DFT results

## Cs<sub>2</sub>Ba<sub>2</sub>Te<sub>3</sub> [I2<sub>1</sub>3]
r2SCAN+rVV10 results
crystallographic density D<sub>x</sub>: 5.03 g cm⁻³
E<sub>hull</sub> (compound itself excluded from the hull): 60 meV/atom
atomisation energy per atom: 3.62 eV/atom

## La<sub>2</sub>Ti<sub>2</sub>Sn<sub>2</sub>C [I4/mmm]
r²SCAN results
crystallographic density D<sub>x</sub>: 6.38 g cm⁻³
E<sub>hull</sub> (compound itself excluded from the hull): 83 meV/atom
atomisation energy per atom: 5.27 eV/atom
N(E<sub>F</sub>): 0.43 per eV per atom